DFT results

## triclinic LiGeTe₂ in P1̄, no. 2, partner: Ag(111), face: (1 0 0)
a learned potential, on a structure that it relaxed and DFT didn't results
Wad on Ag(111) (MLIP energies and geometry, not DFT-relaxed): 0.76 J m⁻²
ratio of work of adhesion to work of cohesion for the interface with Ag(111) (relaxed and evaluated with a machine-learning interatomic potential, without DFT relaxation): 0.31
MLIP interfacial energy with Ag(111) (MLIP-relaxed geometry, no DFT relaxation): 0.72 J m⁻²

## rhombohedral ZnIn₂SnO₆ in R3, no. 146, partner: Ag(111), face: (1 0 4)
a learned potential, on a structure that it relaxed and DFT didn't results
Wad on Ag(111) (MLIP energies and geometry, not DFT-relaxed): 1.03 J m⁻²